initially bare Ge(100), with buckled dimers (p(2×2)), then modified (added O: 0.8 per nm²), recoil ejection of Ge from the surface, kick along the outward normal to the Ge atom, which has 2 Ge-Ge and 1 Ge-O bonds to the surface and lies 0.07 Å below the highest atom, 1.28 nm² cell at 0 K, one trajectory after a recoil of 6.258 eV, the departing fragment being the kicked atoms with any ligands that hung on them, less any that have broken away | r²SCAN molecular dynamics | vertical rise of the escaping fragment at 14.26 fs: 0.57 Å | vertical rise of the escaping fragment at 26.61 fs: 1.01 Å | vertical rise of the escaping fragment at 43.88 fs: 1.52 Å | vertical rise of the escaping fragment at 67.88 fs: 2.04 Å | vertical rise of the escaping fragment at 94.88 fs: 2.50 Å | vertical rise of the escaping fragment at 127.88 fs: 3.04 Å
SiO$_2$(101) (α-cristobalite) with a surface Cl density of 4.9 nm⁻², recoil ejection of Si from the surface, kick along the outward normal to the Si atom, which has 4 Si-O bonds to the surface and lies 3.37 Å below the highest atom, 1.63 nm² cell at 0 K, one trajectory after a recoil of 28.59 eV, the departing fragment being the kicked atoms with any ligands that hung on them, less any that have broken away | r²SCAN molecular dynamics | vertical rise of the escaping fragment at 3.95 fs: 0.54 Å | vertical rise of the escaping fragment at 8.39 fs: 1.06 Å | vertical rise of the escaping fragment at 13.17 fs: 1.58 Å | vertical rise of the escaping fragment at 17.52 fs: 2.01 Å | vertical rise of the escaping fragment at 23.6 fs: 2.52 Å | vertical rise of the escaping fragment at 31.13 fs: 3.04 Å
hydroxylated anatase TiO2(001), with 4.7 terminal OH per nm², recoil ejection of Ti(OH) from the surface, kick along the outward normal to the group Ti(OH) as a whole, which has 4 Ti-O bonds to the surface and whose Ti lies 2.25 Å below the highest atom, 1.28 nm² cell at 0 K, one trajectory after a recoil of 16.73 eV, the departing fragment being the kicked atoms with any ligands that hung on them, less any that have broken away | r²SCAN molecular dynamics | vertical rise of the escaping fragment at 7.63 fs: 0.53 Å | vertical rise of the escaping fragment at 15.18 fs: 1.01 Å | vertical rise of the escaping fragment at 24.36 fs: 1.53 Å | vertical rise of the escaping fragment at 34.78 fs: 2.01 Å | vertical rise of the escaping fragment at 48.9 fs: 2.52 Å | vertical rise of the escaping fragment at 67.44 fs: 3.02 Å
bare α-Al$_2$O$_3$(0001) treated so that O is replaced by 2 F (7.3 per nm²), recoil ejection of AlF from the surface, outward-normal kick to AlF (1× Al-O, 2× Al-F surface bonds, Al at −0.88 Å relative to the highest atom), 1.37 nm² cell area, 0 K, one trajectory, 8.51 eV recoil, fragment comprising the kicked atoms and ligands that remained bound to them, less any that dissociated | r²SCAN molecular dynamics | vertical rise of the escaping fragment at 155.91 fs: 3.51 Å | vertical rise of the escaping fragment at 251.57 fs: 4.01 Å
initially bare amorphous HfO2, then modified (added HF: 0.8 per nm²), recoil ejection of HfF from the surface, kick along the outward normal to the group HfF as a whole, which has 5 Hf-O bonds to the surface and whose Hf lies 2.00 Å below the highest atom, 1.19 nm² cell at 0 K, one trajectory after a recoil of 27.29 eV, the departing fragment being the kicked atoms with any ligands that hung on them, less any that have broken away | r²SCAN molecular dynamics (remark: a learned potential made the glass) | vertical rise of the escaping fragment at 91.3 fs: 3.51 Å | vertical rise of the escaping fragment at 110.8 fs: 4.04 Å | vertical rise of the escaping fragment at 128.8 fs: 4.51 Å | vertical rise of the escaping fragment at 149.8 fs: 5.02 Å | vertical rise of the escaping fragment at 170.8 fs: 5.51 Å | vertical rise of the escaping fragment at 194.8 fs: 6.01 Å